{"compound": "a Si dangling bond (backed by three N) with added SH near the interface of Si3N4 on the polar faces of GaN", "system": "5.1 Å into the amorphous Si3N4 from interface 2, the N face, (000-1), of GaN against Si3N4", "method": "HISS", "remark": "one site in one model; shallow levels aren't counted; a lower structure may be missing; the passivant also bonds to other atoms; its rebonding leaves an atom further out short of a bond; its depth differs with its charge", "stable charge state q at EF = EV (GaN) [e]": 2, "equilibrium charge state with EF at the conduction band edge of GaN [e]": 0.00}
{"compound": "Fe replacing Ga near the interface of SiO₂ on the polar GaN surfaces", "system": "at a depth of 3.2 Å in GaN, measured from interface 1 between its Ga face (0001) and SiO₂", "method": "TASK", "remark": "one site in one model; shallow levels aren't counted", "stable charge state q at EF = EV (GaN) [e]": 0.00, "equilibrium charge state with EF at the conduction band edge of GaN [e]": -1}